DFT results

gas-phase electron-impact dissociative ionization e + CH2NH2 → NH2⁺ + CH2 + 2e, parent molecule: aminomethyl radical | ωB97M-V//ωB97X-D3(BJ) (remark: not checked against measurements) | thermochemical onset at 0 K: 15.51 eV
electron-induced dipolar dissociation of gaseous SiF3Br into F⁻ and SiF2Br⁺ | PBE0-D3(BJ)//ωB97X-D3(BJ) (remark: not checked against measurements) | thermochemical onset at 0 K: 11.82 eV
electron ionization of gaseous Mg(SiH3)Cl with neutral loss of MgCl to leave SiH3⁺ and 2 free electrons | CCSD(T)//ωB97X-D3(BJ) (remark: not checked against measurements) | thermochemical onset at 0 K: 10.65 eV
gas-phase dissociative ionization e⁻ + tBuCOOH → (CH3)2CC(O)OH + CH3⁺ + 2 e⁻, parent molecule: pivalic acid | r²SCAN-D4//ωB97X-D3(BJ) | thermochemical onset at 0 K: 13.01 eV
the gas-phase dissociative electron attachment e⁻ + WO(OH)2 → WO(OH)⁻ + OH | B2GP-PLYP-D3(BJ)//ωB97X-D3(BJ) (remark: not checked against measurements; a ground state's spin is unsure) | thermochemical onset at 0 K: 3.98 eV
gas-phase electron–IrH(PF3) collision process yielding the Ir(PF3)⁺ fragment ion, a neutral H atom and 2 free electrons | B2GP-PLYP-D3(BJ)//ωB97X-D3(BJ) (remark: not checked against measurements; includes a large, rough spin-orbit shift) | thermochemical onset at 0 K: 11.15 eV
the gas-phase dissociative ionization e⁻ + TiCl3Br → TiCl3 + Br⁺ + 2 e⁻ | PBE0-D3(BJ)//ωB97X-D3(BJ) (remark: not checked against measurements) | thermochemical onset at 0 K: 14.89 eV
electron ionization of gaseous SiCl2(NH2) with neutral loss of SiCl2 to leave NH2⁺ and 2 free electrons | CCSD(T)//ωB97X-D3(BJ) (remark: not checked against measurements) | thermochemical onset at 0 K: 13.84 eV
the gas-phase dissociative electron attachment e⁻ + Cu(vtms) → Cu⁻ + SiMe3(vinyl), vtms: vinyltrimethylsilane | PBE0-D3(BJ)//ωB97X-D3(BJ) (remark: not checked against measurements) | thermochemical onset at 0 K: -0.69 eV
electron-induced dipolar dissociation of gaseous InFBr2 into F⁻ and InBr2⁺ | PBE0-D3(BJ)//ωB97X-D3(BJ) (remark: not checked against measurements) | thermochemical onset at 0 K: 8.89 eV
dissociative attachment of a free electron to SiOBr2 (gas phase, products SiBr2⁻ and O) | r²SCAN-D4//ωB97X-D3(BJ) (remark: not checked against measurements) | thermochemical onset at 0 K: 4.01 eV
the gas-phase dissociative ionization e⁻ + AlI → Al + I⁺ + 2 e⁻ | r²SCAN-D4//ωB97X-D3(BJ) (remark: not checked against measurements) | thermochemical onset at 0 K: 14.04 eV